DFT results

InTaO4 [Cmmm]; HISS; calculated smallest direct gap 5.090 eV